PBEsol+D3(BJ) predicts that La4O3S3 (P2/m) (at 1.5 GPa) (remark: doubtful) has a direction-averaged hole mass m_h (harmonic mean) of 0.592 m₀. PBEsol gives Pb2SbNbO6 (Amm2) a direction-averaged hole mass m_h (harmonic mean) of 0.399 m₀. PBEsol predicts that KCsClI (P4/mmm) (at 1 GPa) (remark: doubtful) has a direction-averaged hole mass m_h (harmonic mean) of 0.848 m₀. TPSS predicts that ZnMg3Te4 (P-43m) (+2% biaxial strain in the (111) plane, other dimensions held) has a direction-averaged hole mass m_h (harmonic mean) of 0.372 m₀, an elastic strain energy of 5.233 meV per atom and a mean biaxial stress (tension positive) of 1.610 GPa. WC predicts that Sn9Ge3O16 (C222) has a direction-averaged hole mass m_h (harmonic mean) of 1.246 m₀. PBEsol predicts that TiGeSi2O8 (Imm2) has a direction-averaged hole mass m_h (harmonic mean) of 1.436 m₀. PBEsol predicts that Hf2GeSiO8 (Cmm2) has a direction-averaged hole mass m_h (harmonic mean) of 2.031 m₀. r2SCAN gives CdPbSTe (R3m) a direction-averaged hole mass m_h (harmonic mean) of 0.458 m₀.